Simulation summary

Sb$_3$AsO$_6$ in P2$_1$, monoclinic by PBEsol+D3(BJ) (remark: doubtful: it includes the strain energy of another functional's geometry) -> energy of mixing from As2O3 and Sb2O3 in the P21/c structure -8.643 meV/atom